Calculated properties

Crystal, Symmetry, Case, Theory, Remark, Result
SiH4, Cmcm, -, DFT-LDA, -, density of states within about 0.2 eV of the Fermi level 0.122 states/eV per atom
In2Ga2AlAs5, Cm, +1.5% uniaxial strain parallel to [001], r2SCAN meta-GGA, -, longest distance from In to its first shell of neighbours 2.645 Å; mean transverse strain -0.480 %
orthorhombic Ba2SiO4, Pnma, -, PBE0@PBE, -, computed smallest direct gap 7.404 eV
Ga2AlBN4, Pmm2, -, rVV10, without LO-TO splitting, top optical phonon 1000 cm⁻¹
Sc3InGaN5, I4mm, "under uniaxial strain of +1% in the [001] direction, other dimensions fixed", DFT (PBEsol), -, mean distance to the nearest neighbour 2.177 Å; shortest distance from Sc to its first shell of neighbours 2.140 Å; longest distance from Sc to its first shell of neighbours 2.370 Å
eta-Hf3N2, -, (0001) in-plane biaxial strain of -1%, rev-vdW-DF2, -, "density of states within about 0.2 eV of the Fermi level 0.326 states/eV per atom; energy relative to the unstrained cell 4.004 meV/atom; mean in-plane stress, positive in tension -4.646 GPa"
YGdV2O6, P4/mmm, at the lattice parameters of LaGdV2O6, vdW-DF-cx+U, -, density of states within about 0.2 eV of the Fermi level 0.670 states/eV per atom; largest spin moment on one atom 6.918 μB
Fe2LuSi2, I4/mmm, -, DFT (PBEsol), -, "resistivity times mean free path, ρλ (along c) 7.873 10⁻¹⁶ Ω m²"